DFT results

crystal & system & functional & remark & net spin on all the Al atoms [electrons] & net spin on all the Ge atoms [electrons] & net spin on all the La atoms [electrons] & net spin on all the O atoms [electrons] \\
\hline
alpha-Al$_2$O$_3$ & La replacing Al next to Ge replacing Al (La$_{\mathrm{Al}}$–Ge$_{\mathrm{Al}}$), charge 0, spin 1/2, about C1 symmetry & r2SCAN on HSE06 geometries & this charge is never the stable one & 0.01 & 0.40 & 0.00 & 0.59 \\